Simulation summary

Crystal & Case & Method & Remark & Shortest O–Ti bond [Å] & Maximum O–Ti bond length [Å] & O–Mo bond length to the adsorbate [Å] \\
\hline
hydroxylated anatase TiO$_{2}$ (001) facet with 4.7 singly coordinated OH groups per nm² & surface O atom (bonded to 2 Ti, and to Mo of the adsorbate; 0.9 Å below the adsorbate-free surface's top heavy atom) beside intact adsorbed MoO2Cl2, areal coverage of 0.78 per square nanometer & r2SCAN+rVV10 & the real surface's full reconstruction is left out & 2.01 & 2.07 & 1.93 \\